Simulation summary

Crystal; System; Theory; Greatest kinetic energy of any other atom (after a recoil of 35.7 eV) [eV]; Greatest kinetic energy of any other atom (after a recoil of 42.8 eV) [eV]; Greatest kinetic energy of any other atom (after a recoil of 51.4 eV) [eV]; Greatest kinetic energy of any other atom (after a recoil of 56.3 eV) [eV]; Greatest kinetic energy of any other atom (after a recoil of 61.6 eV) [eV]
Al₂O₃; struck Al lattice atom, corundum phase, 190 atoms, 0 K, recoil atom 6-fold coordinated by O, initial velocity at ≈3° to [0001̄] and 61° to the vector toward a coordinating atom, along a line passing 0.2 Å from the Al atom 3.8 Å in front; r²SCAN molecular dynamics; 11.5; 17.2; 24.7; 29.0; 33.7